Sn2PtS4Se2 (C2/m)
functional: rVV10
volume: 23.3 Å³ per atom

LaPtZn (P-6m2)
functional: r2SCAN
computed band gap E_g: 0.00 eV

BaBi2O4 (R-3m)
functional: rVV10
effective mass of electrons: 0.67 m_e

Rb2TeSOF4 (Cm)
functional: PBEsol
direction-averaged optical dielectric constant: 2.670
static refractive index n(0) averaged over directions: 1.634

TaCrMn (Imma)
functional: r2SCAN
min. optical phonon freq. at Γ (imag. as negative): 145.9 cm⁻¹

anti-CdI2-type Ti2O (P-3m1)
functional: PBEsol
min. optical phonon freq. at Γ (imag. as negative): 163.0 cm⁻¹

LuNbO4 (F-43m)
functional: SevenNet-0 (machine-learned potential)
polycrystalline longitudinal sound velocity: 5.137 km s⁻¹
polycrystalline shear wave velocity: 1.782 km s⁻¹
Θ_D (elastic): 190.9 K

Ta2W3V4 (P-3m1)
functional: LAK
computed band gap E_g: 0.00 eV

MgLaCu2 (Fm-3m), (111) biaxial strain, ε = +1.2%
functional: PET-OMAD-S (machine-learned potential)
min. optical phonon freq. at Γ (imag. as negative): 59.78 cm⁻¹

Al3BP3N (Pmm2)
functional: HSE03+SOC
effective mass of electrons: 0.61 m_e

Hf2SnSSe5 (P3m1)
functional: HSE06+D3(BJ)
computed band gap E_g: 1.00 eV

BaO (F-43m)
functional: r2SCAN
unit-cell parameter a: 5.925 Å
mass per unit volume: 4.896 g/cm3
avg. NN distance r_NN: 2.566 Å
expt.: BaO (cubic, Fm-3m): density = 5.992 g/cm³ (single crystal, 298 K)

Nb2TiSnS8 (P-1)
functional: rVV10
N(E) within ~0.4 eV of E_F: 0.428 states/eV per atom
shear modulus (VRH average): 24.91 GPa
Young's modulus (Voigt–Reuss–Hill average): 61.25 GPa
max. Γ phonon freq. (computed cell): 323.4 cm⁻¹
VRH Poisson's ratio: 0.229

Hf3CO2 (Immm)
functional: HISS+SOC
volume: 12.0 Å³ per atom

Li4HgP2 (R-3m)
functional: r2SCAN
average lattice thermal conductivity at 300 K: 5.271 W/mK
lattice contribution to the thermal conductivity normal to the c axis at 300 K: 4.831 W/mK
lattice thermal conductivity κ_L along c at 300 K: 6.153 W/mK
average lattice thermal conductivity of the isotopically pure crystal at 300 K: 5.357 W/mK

MgHgTe2 (P3m1)
functional: PET-MAD-S 1.6 (machine-learned potential)
shear modulus (VRH average): 13.77 GPa
Young's modulus (Voigt–Reuss–Hill average): 36.79 GPa
single-crystal elastic constant C11: 57.42 GPa
single-crystal elastic constant C12: 30.83 GPa
single-crystal elastic constant C13: 23.37 GPa
single-crystal elastic constant C33: 65.28 GPa

vacancy-ordered double perovskite Rb2HfCl6 (Fm-3m)
functional: PBEsol
min. optical phonon freq. at Γ (imag. as negative): 13.40 cm⁻¹

VTlF3 (Pm-3m)
functional: PBEsol+U
largest local magnetic moment (spin contribution): 2.465 μB
shear modulus (VRH average): 29.23 GPa
Young's modulus (Voigt–Reuss–Hill average): 78.26 GPa
max. Γ phonon freq. (computed cell): 507.5 cm⁻¹
VRH Poisson's ratio: 0.339
polycrystalline longitudinal sound velocity: 4.105 km s⁻¹

Nb6MoRh (Cmmm)
functional: HSE06
min. optical phonon freq. at Γ (imag. as negative): 142.8 cm⁻¹

HgZn2Te3 (P3m1), under +2.4% shear between [1-100] and [11-20]
functional: HSE06
computed band gap E_g: 1.01 eV

TaWTi2C4 (Pmm2)
functional: PBEsol
min. optical phonon freq. at Γ (imag. as negative): 47.47 cm⁻¹

InGaSe3 (P63/mmc)
functional: HISS
computed band gap E_g: 0.00 eV

Ta3AuZn2 (P4/mmm)
functional: r2SCAN
N(E) within ~0.2 eV of E_F: 0.452 states/eV per atom

Ca2PdGe (Amm2)
functional: PET-MAD-S 1.6 (machine-learned potential)
min. optical phonon freq. at Γ (imag. as negative): 90.61 cm⁻¹